bond scission of adsorbed SiHF2 that gives SiHF* and F* on molybdenum (110); harmonic transition-state theory on RPBE//rev-vdW-DF2; log10 of the forward rate constant in s⁻¹ (200 °C) 6.6; log10 of the forward rate constant in s⁻¹ (300 °C) 7.7; log10 of the forward rate constant in s⁻¹ (400 °C) 8.4; log10 of the backward rate constant in s⁻¹ (300 °C, per site at unit coverages) 6.7
dissociation of adsorbed CoH(PF3)2 into adsorbed CoH(PF3) and PF3 on the Si-terminated CoSi2(111) surface; harmonic transition-state theory on rev-vdW-DF2 (remark: this method missed its lab check on barriers); log10 of the forward rate constant in s⁻¹ (200 °C) 5.5; log10 of the forward rate constant in s⁻¹ (300 °C) 6.7; log10 of the forward rate constant in s⁻¹ (400 °C) 7.5; log10 of the backward rate constant in s⁻¹ (300 °C, per site at unit coverages) -0.8